| formula | space group | method | formation energy per atom [eV per atom] |
|---|---|---|---|
| MgTiPdIn | P4mm | r2SCAN | -0.4 |
| Tl3TbBi2Te6 | C2/m | r2SCAN+rVV10 | -0.6 |
| tetragonal Dy2Au2Sn | P4_2/mnm | r2SCAN | -0.9 |
| cubic Pd2CuSn | Fm-3m | r2SCAN | -0.4 |
| orthorhombic TaAl2 | Pnma | r2SCAN | -0.3 |
| cubic LaScAgAl | F-43m | r2SCAN | -0.3 |
| rhombohedral CaSn2 | R-3m | r2SCAN | -0.5 |
| V6IrSb | Pm-3 | r2SCAN | -0.3 |
| Cs2KMoBr6 | Fm-3m | r2SCAN+U+rVV10 | -1.6 |
| triclinic TlNpH2F8 | P-1 | r2SCAN+rVV10 | -2.7 |
| monoclinic NbTeI3 | P2/c | r2SCAN+rVV10 | -0.6 |
| orthorhombic U2PuO6 | Immm | r2SCAN+U | -3.7 |
| Cs4(HSeO4)2(H3AsO4)(SeO4) | P21 | r2SCAN | -1.3 |
| Rb4PbU3O12 | Im-3m | r2SCAN | -2.8 |
| orthorhombic KPm2AgS4 | Cmcm | r2SCAN+rVV10 | -1.9 |
| orthorhombic Sr2AgSi3 | Fmmm | r2SCAN | -0.5 |